## Cu2MoBr6 in R-3, No. 148
rVV10 results
elastic stiffness c13: 10.32 GPa
elastic stiffness c33: 33.29 GPa
elastic stiffness c44: 5.47 GPa
highest spin magnetic moment among all atomic sites: 1.793 μB
Poisson's ratio (Hill): 0.344

## CoBiS in Pmn21
HSE06 results
mean atomic volume: 18 Å³ per atom

## ZnHfN2 in I-42d
HSE06 results
calculated min. direct gap: 3.809 eV

## PbGe3Sn2S2Se4 in Amm2, No. 38
rev-vdW-DF2 results
mean atomic volume: 25 Å³ per atom

## Pd2CuSn4 in R-3m, No. 166
MACE-MPA-0 (machine-learned potential) results
G_Hill: 17.24 GPa
E_VRH: 47.87 GPa
elastic stiffness c11: 88.78 GPa
elastic stiffness c12: 64.83 GPa
elastic stiffness c13: 58.16 GPa
elastic stiffness c33: 104.1 GPa

## LaNaO2 in R-3m, No. 166, with the lattice vectors of LaCuO2
PBEsol results
lowest optical phonon frequency at Γ (imaginary shown as negative): -161.4 cm⁻¹

## Pt3Ni2Ag in P4/mmm, No. 123
PBEsol+DMFT results
max. long-lived d moment (PM state): 0.355 μB
maximum short-time (τ = 0) d-shell moment: 1.066 μB
m*/m_band: 1.547

## InGaSe2 in R-3m
PBEsol results
mean atomic volume: 22 Å³ per atom